DFT results

When a neutral In vacancy defect (next to 1 P and 3 Sb) in InGaPSb (Cm) (36-atom cell, from the pure elements) is calculated with PBEsol, the energy of formation is 1.76 eV.
When the (11-20) surface of Pb4GeTe5 (R-3m) (4.5 Å film) is calculated with PBEsol, the surface energy σ is 0.26 J/m^2.
We ran r2SCAN on Mg substituting for In (site 2 of 2) in In2Al3PAs4 (R3m) (1 in 8) (remark: doubtful: the moment doesn't fit the electron count, so bands are partly filled on this k-mesh) and found that its net spin magnetic moment per cell is 0.556 μB and its maximum local spin moment is 0.061 μB.
We ran r2SCAN on the (001) facet of intermetallic Mg2YPd (Cmcm) (8.2 Å film) and found that its E_vac − EF is 3.20 eV.